* disilicon dinitride oxide (Cmc2_1, No. 36), P_Si-B_Si associate, charge -1, spin 1/2, about C1 symmetry, nucleus: Si with 1 O at 1.63 Å and 3 N at 1.71 to 1.74 Å, 3.16 Å from the atom with the most spin: PBEsol on HSE06 geometries (remark: this charge is never the stable one) net spin within the atom's Voronoi cell 0.023 electrons
* rock-salt magnesium oxide, Ti_Mg-Ga_Mg associate, charge 0, spin 1/2, about C2v symmetry, nucleus: Ti with 6 O at 2.05 to 2.34 Å, part of the defect and with the most spin: DD-PBE0 on HSE06 geometries (remark: this charge is never the stable one) net spin within the atom's Voronoi cell 1.013 electrons
* 4H-silicon carbide (P6_3mc, No. 186), defect pair of a F interstitial defect and a substitutional vanadium impurity at the Si site, 4H polytype, charge -1, spin 1/2, on the hexagonal site of Si, about Cs symmetry, nucleus: V with 1 F at 1.89 Å and 4 C at 1.99 to 2.03 Å, part of the defect and with the most spin: hybrid DFT (HSE06) (remark: a mean over unlike nuclei or directions) net spin within the atom's Voronoi cell 1.038 electrons, local s-channel spin population (PAW-sphere projection) 0.009 electrons, PAW-sphere p spin population of the atom 0.001 electrons, d-projected spin magnetization within the atom's PAW sphere 1.019 electrons
* diamond cubic Si (Fd-3m), Bi on Si's site next to Zn on Si's site, charge 0, spin 1/2, about Cs symmetry, nucleus: Si with 3 Si at 2.33 to 2.34 Å and 1 Zn at 2.44 Å, with the most spin: hybrid DFT (HSE06) (remark: probably depends on the cell's size) net spin within the atom's Voronoi cell 0.243 electrons, local s-channel spin population (PAW-sphere projection) 0.010 electrons, PAW-sphere p spin population of the atom 0.102 electrons, d-projected spin magnetization within the atom's PAW sphere 0.002 electrons
* HfSiO4 (I41/amd), P on Si's site next to interstitial H, charge -1, spin 1/2, about C1 symmetry, nucleus: Hf with 8 O at 2.09 to 2.33 Å, 3.76 Å from the atom with the most spin: r2SCAN on HSE06 geometries (remark: this charge is never the stable one) net spin within the atom's Voronoi cell 0.034 electrons
* hexagonal lanthanum oxide (P-3m1, No. 164), Y_La-Al_La associate, charge -1, spin 1/2, about Cs symmetry, nucleus: La with 7 O at 2.36 to 2.72 Å, 6.96 Å from the atom with the most spin: hybrid DFT (HSE06) net spin within the atom's Voronoi cell 0.004 electrons, d-projected spin magnetization within the atom's PAW sphere 0.002 electrons, atomic f spin population ρ_f (PAW sphere) 0.001 electrons
* monoclinic ZrO2 (P21/c), W on Zr's site, charge 0, spin 1, about C1 symmetry, nucleus: Zr with 7 O at 2.05 to 2.28 Å, 3.44 Å from the atom with the most spin: DD-PBE0 on HSE06 geometries net spin within the atom's Voronoi cell 0.009 electrons
* HfZrO4 (Pc), C on O's site next to Sr on Hf's site, polar orthorhombic phase, Hf and Zr in alternate (001) planes, charge +1, spin 1/2, on the O site with 2 Hf and 2 Zr at a mean 2.19 Å, about C1 symmetry, nucleus: C with 2 O at 1.38 to 1.39 Å, 1 Zr at 2.28 Å and 2 Hf at 2.36 to 2.75 Å, part of the defect and with the most spin: r2SCAN on HSE06 geometries (remark: this charge is never the stable one) net spin within the atom's Voronoi cell 0.560 electrons
* α-alumina, Ga_Al-C_Al associate, charge +2, spin 1/2, about C1 symmetry, nucleus: C with 3 O at 1.28 to 1.30 Å, part of the defect, 2.87 Å from the atom with the most spin: r2SCAN on HSE06 geometries net spin within the atom's Voronoi cell 0.000 electrons
* monoclinic hafnium oxide (P2_1/c, No. 14), Sc_Hf-In_Hf associate, charge -1, spin 1/2, about C1 symmetry, nucleus: Hf with 7 O at 2.05 to 2.25 Å, 2.1 Å from the atom with the most spin: hybrid DFT (HSE06) (remark: a lower, rearranged state exists) net spin within the atom's Voronoi cell -0.009 electrons, local s-channel spin population (PAW-sphere projection) -0.001 electrons, PAW-sphere p spin population of the atom -0.001 electrons, d-projected spin magnetization within the atom's PAW sphere -0.010 electrons
* ZB gallium arsenide, H_i-As_Ga associate, charge 0, spin 1/2, about C3v symmetry, nucleus: Ga with 4 As at 2.45 to 2.46 Å, 6.05 Å from the atom with the most spin, mean of 6 alike: r2SCAN on HSE06 geometries (remark: this charge is never the stable one) net spin within the atom's Voronoi cell 0.006 electrons
* zinc-blende indium phosphide, H_i-v_In associate, charge -1, spin 1/2, about Cs symmetry, nucleus: P with 3 In at 2.51 to 2.53 Å, 4.04 Å from the atom with the most spin, mean of 2 alike: hybrid DFT (HSE06) net spin within the atom's Voronoi cell 0.021 electrons, local s-channel spin population (PAW-sphere projection) 0.003 electrons, PAW-sphere p spin population of the atom 0.010 electrons
* zinc-blende SiGe (F-43m), Zn on Si's site, an ordered alloy, charge -1, spin 1/2, about Cs symmetry, nucleus: Si with 4 Ge at 2.40 to 2.41 Å, 6.08 Å from the atom with the most spin: hybrid DFT (HSE06) (remark: probably depends on the cell's size) net spin within the atom's Voronoi cell 0.024 electrons, local s-channel spin population (PAW-sphere projection) 0.001 electrons, PAW-sphere p spin population of the atom 0.011 electrons, d-projected spin magnetization within the atom's PAW sphere 0.001 electrons
* quartz (silica) (P3_221, No. 154), Li_i-Al_Si associate, charge -1, spin 1/2, about C1 symmetry, nucleus: Si with 4 O at 1.65 to 1.73 Å, with the most spin: r2SCAN on HSE06 geometries (remark: this charge is never the stable one) net spin within the atom's Voronoi cell 0.309 electrons
* zircon (ZrSiO4), H_i-Y_Zr associate, charge -1, spin 1/2, about C1 symmetry, nucleus: Zr with 8 O at 2.16 to 2.35 Å and 1 H at 2.55 Å, with the most spin: hybrid DFT (HSE06) (remark: this charge is never the stable one) net spin within the atom's Voronoi cell 0.722 electrons, local s-channel spin population (PAW-sphere projection) 0.063 electrons, PAW-sphere p spin population of the atom -0.003 electrons, d-projected spin magnetization within the atom's PAW sphere 0.573 electrons, atomic f spin population ρ_f (PAW sphere) 0.001 electrons
* diamond-cubic Ge (Fd-3m), In on Ge's site next to a vacancy of Ge, at the measured lattice, charge 0, spin 1/2, about C2h symmetry, nucleus: Ge with 4 Ge at 2.45 to 2.46 Å, 8.22 Å from the atom with the most spin, mean of 2 alike: PBEsol on HSE06 geometries (remark: probably depends on the cell's size; sensitive to the k-mesh) net spin within the atom's Voronoi cell 0.005 electrons
* cubic gallium phosphide, Si_P defect, charge 0, spin 1/2, about Cs symmetry, nucleus: P with 4 Ga at 2.36 to 2.37 Å, 3.88 Å from the atom with the most spin, mean of 2 alike: DD-PBE0 on HSE06 geometries (remark: probably depends on the cell's size; sensitive to the k-mesh) net spin within the atom's Voronoi cell 0.045 electrons
* anatase (titanium dioxide), Mg_Ti-F_O associate, charge 0, spin 1/2, about C2v symmetry, nucleus: F with 1 Mg at 2.08 Å and 2 Ti at 2.08 Å, part of the defect, 4.25 Å from the atom with the most spin: PBEsol on HSE06 geometries (remark: this charge is never the stable one) net spin within the atom's Voronoi cell 0.000 electrons
* wurtzite aluminum nitride (P6_3mc, No. 186), C_N-B_Al associate, charge +2, spin 1/2, about Cs symmetry, nucleus: Al with 4 N at 1.88 to 1.93 Å, 4.97 Å from the atom with the most spin, mean of 2 alike: r2SCAN on HSE06 geometries net spin within the atom's Voronoi cell 0.003 electrons
* β-Si3N4 (P63/m), C on N's site next to Si on N's site, charge -1, spin 1/2, on the N site with 3 Si at a mean 1.73 Å and the N site with 3 Si at a mean 1.73 Å, about C1 symmetry, nucleus: Si with 3 N at 1.73 to 1.76 Å and 1 Si at 2.11 Å, with the most spin: DD-PBE0 on HSE06 geometries (remark: this charge is never the stable one) net spin within the atom's Voronoi cell 0.201 electrons